Calculated properties

At the PBEsol+SOC level, the (110) surface of Ti3In (Fm-3m) (9.3 Å film) shows a highest atom-resolved orbital moment m$_{L}$ in absolute value of 0.013 μB.
According to PBEsol+SOC, oxygen incorporated on the phosphorus sublattice (6-fold site) in MgFe$_{6}$P$_{4}$ (P$\bar{6}$m2) (1 in 12) (remark: doubtful: the result may owe much to the strain of another method's geometry) has a highest atom-resolved orbital moment m$_{L}$ in absolute value of 0.067 μB.
According to PBEsol+SOC, a neutral vacant vanadium site in SrV$_{2}$O$_{5}$ (P2$_{1}$/m) (32-atom cell) has a highest atom-resolved orbital moment m$_{L}$ in absolute value of 0.016 μB.
According to PBEsol+SOC, neutral interstitial hydrogen in ordered Hf$_{0.5}$Ti$_{0.5}$GeO$_{4}$ (Imm2) (24-atom cell) (remark: doubtful) has a highest atom-resolved orbital moment m$_{L}$ in absolute value of 0.002 μB.
At the r2SCAN+SOC level, a neutral vacant bromine site in CsO$_{4}$Br (I4$_{1}$/amd) (24-atom cell) shows a highest atom-resolved orbital moment m$_{L}$ in absolute value of 0.003 μB.